Simulation summary

Task: estimate the r²SCAN-D4//ωB97X-D3(BJ) result for the reactant complex of the gas-phase abstraction Ti(N(CH3)2)4 + H → Ti(CH3NCH2)(N(CH3)2)3 + H2 (calculated as a doublet) (remark: not checked against measurements).
Answer: ΔH(298 K) relative to separated reactants -39.4 kJ/mol

Task: estimate the RPBE ΔSCF on r²SCAN+rVV10 geometries result for a surface Ru atom (bonded to H, O and 9 Ru; 1.1 Å below the adsorbate-free surface's top heavy atom; one of 6 alike) beside reacted trisilylamine (split into H4NSi3 (on O and Ru) and 5 × H (on Ru)) on Ru(0001)-(2×2) with 0.25 ML of O in hcp sites (surface coverage 0.99 nm⁻²) (remark: its lab check passed, but had no case like this; other products may be lower).
Answer: Ru 3d5/2 XPS peak position on a Fermi-referenced binding-energy scale calibrated with one measured line 280.04 eV and binding energy offset of the ruthenium 3d5/2 photoemission peak from the substrate's own peak 0.05 eV

Q: What does DFT-r2SCAN give for an N vacancy near the interface of Al2O3 on Al0.25Ga0.75N(0001) (1.5 Å into the Al0.25Ga0.75N from interface 1, the Ga face, (0001), of Al0.25Ga0.75N against Al2O3, at a site bonded to 1 Al + 3 Ga) (remark: one site in one model; the defect moves or rebonds away from this site; the same calculation in HSE06 missed its lab check)?
A: The U_eff (q = 0) is -0.78 eV.

Task: estimate the rev-vdW-DF2 result for CH<sub>3</sub>CH(CH<sub>2</sub>)CH<sub>3</sub> adlayer on the Al/Ir-terminated IrAl(110) surface (lateral cell area: 1.02 nm²) (remark: not checked against measurements; the surface itself rearranges; a forced packing, past saturation).
Answer: adlayer formation energy per adsorbate at 6.8/nm², with gaseous CH<sub>4</sub> and H<sub>2</sub> as reference states 3.54 eV

Q: What does RPBE give for a single Al vacancy at the Al-terminated NiAl(100) surface (CsCl type) (most stable bulk-truncated termination) (remark: not checked against measurements; this ideal face wouldn't be stable in equilibrium)?
A: The E<sub>form</sub>^eff (T = 300 °C, vs. bulk crystal at exact stoichiometry) is -0.32 eV.

Q: What does harmonic transition-state theory on r²SCAN+rVV10//rev-vdW-DF2 give for the reaction SiCl3F* → SiCl2F* + Cl* on Ni/Si-terminated NiSi(111) (remark: the same calculation in rev-vdW-DF2 missed its lab check on barriers)?
A: The log10 k<sub>fwd</sub> (s⁻¹) at 200 °C is 5.7, the log10 k<sub>fwd</sub> (s⁻¹) at 300 °C is 6.9, the log10 k<sub>fwd</sub> (s⁻¹) at 400 °C is 7.7, the log10 k<sub>b</sub> (s⁻¹ per site, unit coverages) at 300 °C is -6.8 and the log10 of the fraction of gas-phase collisions with the surface that lead to reaction at 300 °C is -5.9.

Task: estimate the r²SCAN-D4//rev-vdW-DF2 result for solid Zr(C7H13N2)2(NMe2)2 (C7H13N2 has SMILES CN=C(C)C=C(C)[N-]C) (crystalline molecular solid, P21/c symmetry, primitive-cell Z = 4) (remark: the same calculation in rev-vdW-DF2 missed its lab check on differences between like compounds).
Answer: energy of sublimation in the static-lattice approximation 121.5 kJ/mol, Δ<sub>sub</sub>H at 298 K (approximated by static Δ<sub>sub</sub>E − 2RT) 116.5 kJ/mol and D4 dispersion contribution to the static sublimation energy 85.0 kJ/mol

Q: What does r²SCAN+rVV10 give for the reaction Hf(NMe2)4 → C8H23HfN4* + H* (by C-H scission; Hf(NMe2)4 = tetrakis(dimethylamido)hafnium) at a full inhibitor layer of ethanol (bound by EtOH → C2H5O* + ½ H2; 5.9 per nm²), less one molecule per cell, on bare Mo(110) (1.54 nm² cell) (remark: the reference layer relaxed to a lower form)?
A: The Bader charge of the reacting Mo atom at the transition state is 0.19 e, the Bader charge of the reacting C atom at the transition state is 0.24 e and the Bader charge of the reacting H atom at the transition state is -0.21 e.

Task: estimate the PBEsol on r²SCAN geometries result for the stacking fault on (001) in TiSi2 in Fddd (with a shift of 1/4[110], axes b < a < c) (remark: the same calculation in r2SCAN missed its lab check).
Answer: planar fault energy 183 mJ/m²

Q: What does PBE0-D3(BJ) give for the gas-phase reaction Sn(OtBu)4 + NH3 → Sn(NH2)(OtBu)3 + tBuOH (remark: not checked against measurements; the saddle lies below the separated products; the barrier from the reactants' complex may be much higher)?
A: The enthalpy of activation at 298 K (one step, relative to separated reactants) is 23.3 kJ/mol and the Eyring activation entropy of one step at 298 K and 1 bar, with separated reactants as reference is -160 J/(mol K).

Q: What does DFT-HSE06 give for a F<sub>O</sub> center in alpha-quartz GeO<sub>2</sub> (charge 0, spin 1/2, about C1 symmetry, nucleus: O with 2 Ge at 1.73 to 1.74 Å, 4.14 Å from the atom with the most spin) (remark: this charge is never the stable one)?
A: The ¹⁷O isotropic hyperfine coupling constant is -4.14 MHz, the ¹⁷O anisotropic HFCC A<sub>aniso</sub> (A∥ = A<sub>iso</sub> + 2A_aniso) is -1.13 MHz, the ¹⁷O quadrupole coupling constant is -7.19 MHz, the η<sub>EFG</sub> is 0.71, the Voronoi spin population of the atom is 0.006 electrons and the spin-up minus spin-down p occupation in the atom's PAW sphere is 0.005 electrons.

Task: estimate the ωB97M-V//ωB97X-D3(BJ) result for gaseous Zr(MeCp)⁺ (triplet, cation of: (methylcyclopentadienyl)zirconium) (remark: the singlet is spin-contaminated, so the true gap is probably about twice this).
Answer: singlet–triplet splitting ΔE<sub>ST</sub> (singlet minus triplet, no ZPE) 0.13 eV

Task: estimate the r²SCAN+rVV10 result for the reaction Ru(tmm)(CO)3 → Ru(tmm)(CO)2* + CO (Ru(tmm)(CO)3 = tricarbonyl(trimethylenemethane)ruthenium) at a full inhibitor layer of CF3COOH (bound by CF3COOH + OH* → C2O2F3* + H2O; 3.4 per nm²), less one molecule per cell, on amorphous SiO<sub>2</sub> surface bearing 4.1 OH groups per nm² (slab cell with a surface area of 1.45 nm²) (remark: an unconfirmed saddle; one patch of a glass that a learned potential made; the slab has a lower form).
Answer: reacting Ru–O bond distance at the saddle point 2.84 Å and reacting Ru–C bond distance at the saddle point 2.82 Å

Task: estimate the HSE06//r²SCAN+rVV10 result for the reaction HF(g) → HF(surface, split or whole) on rearranged F-containing amorphous Al<sub>2</sub>O<sub>3</sub> after adsorption of 5.4 HF/nm² (A = 1.11 nm² per surface cell) (remark: not checked against measurements; a rebuilt layer, which a real surface needn't reach; one patch of a glass that a learned potential made).
Answer: average ΔE of reaction over the coverage range from zero to the present coverage -1.18 eV and mean ΔE<sub>rxn</sub> from 3.6 nm⁻² up to this coverage -1.03 eV

Q: What does ωB97M-V//ωB97X-D3(BJ) give for the gas-phase dissociation Ru(cod)(CO)⁻ → Ru(cod)⁻ + CO (cod: 1,5-cyclooctadiene) (remark: not checked against measurements)?
A: The ΔE<sub>diss</sub>(0 K) is 2.29 eV.

Task: estimate the PBE0-D3(BJ)//ωB97X-D3(BJ) result for the dissociative attachment process e + RuFCl → F⁻ + RuCl in the gas phase (remark: not checked against measurements).
Answer: thermodynamic threshold (T = 0 K) 1.59 eV